formula & system & theory & remark & base-10 logarithm of the reverse rate constant (s⁻¹) including zero-point energy at 125 °C & base-10 logarithm of the reverse rate constant (s⁻¹) including zero-point energy at 400 °C \\
\hline
silicon dangling bond back-bonded to three oxygen atoms near the interface of SiO2 with Si0.75Ge0.25(001) coherently strained to Si & 3.6 Å into the amorphous SiO2 from interface 2, total charge 0, reaction: Si-H + HF → Si-F + H2 & r²SCAN+rVV10 + transition-state theory with a kT/h prefactor & one path at one site in one model; the products have a lower arrangement; not checked against measurements & -20.1 & -6.4 \\
carbon dangling bond (C on a top-layer Si site, with three C neighbors) near the interface between SiO2 and the polar faces of 4H-SiC (model 4) & 0.9 Å into the 4H-SiC from interface 1, the Si face, (0001), of 4H-SiC against SiO2, total charge +1, reaction: C-H + H on an anion → bare C + H2 & r²SCAN + transition-state theory with a kT/h prefactor & one path at one site in one model; the same calculation in HSE06 missed its lab check & 0.5 & 5.8 \\
Si dangling-bond defect of the Si_2O≡Si type near the interface of Al2O3 on Si(001) & 0.6 Å into the Si from interface 1, the upper (001) face of Si against Al2O3, total charge 0, reaction: Si• + H2O → Si-OH + H & HSE06 + transition-state theory with a kT/h prefactor & one path at one site in one model; the released atom ends up bonded, not free; an end point may not be fully relaxed; more than one step, with one saddle converged; not checked against measurements & 4.5 & 8.2 \\
O vacancy in the vicinity of the a-InGaZnO4/a-Al2O3 interface & 1.6 Å into the amorphous InGaZnO4 from interface 2, total charge +1, reaction: H in the O vacancy → the vacancy + H on a nearby anion & r²SCAN + transition-state theory with a kT/h prefactor & one path at one site in one model; the products have a lower arrangement; not checked against measurements & 4.7 & 8.3 \\
a Si dangling bond (backed by one Ge, one O and one Si) near the interface of SiO2 on Si0.5Ge0.5(001) strained to Si & 0.7 Å into the Si0.5Ge0.5 from interface 2, total charge +1, reaction: Si-H → bare Si + H in a nearby bond & r²SCAN + transition-state theory with a kT/h prefactor & one path at one site in one model; the products have a lower arrangement; the same calculation in HSE06 missed its lab check & 10.8 & 11.9 \\
O vacancy near the interface in HfO2/SiO2/Si(001) & 2.6 Å into the amorphous SiO2 from interface 1, the upper (001) face of Si against SiO2, total charge 0, reaction: among the atoms of Si-Si + HF, a step that breaks F-H and forms Hf-O, O-Hf, Si-H and Si-F & RPBE + transition-state theory with a kT/h prefactor & one path at one site in one model; a more direct path may be much lower; not checked against measurements & -38.4 & -17.2 \\
unsaturated Si bond on an Si atom bonded to one Ge, one O and one Si near the interface of HfO2/SiO2 on Si0.75Ge0.25(001) with the in-plane lattice constant of Si & 0.6 Å into the Si0.75Ge0.25 from interface 1, the upper (001) face of Si0.75Ge0.25 against SiO2, total charge 0, reaction: Si• + NH3 → Si-NH2 + H & r²SCAN+rVV10 + transition-state theory with a kT/h prefactor & one path at one site in one model; the bonds that change differ from those named; the released atom ends up bonded, not free; the products have a lower arrangement; not checked against measurements & 11.0 & 12.0 \\
an O vacancy near the interface of SiO2 on Si(001) (model 2) & 5.0 Å into the amorphous SiO2 from interface 1, total charge +1, reaction: Si-H-Si → Si-Si + H on a nearby anion & HSE06 + transition-state theory with a kT/h prefactor & one path at one site in one model; the products have a lower arrangement; not checked against measurements & -1.3 & 4.7 \\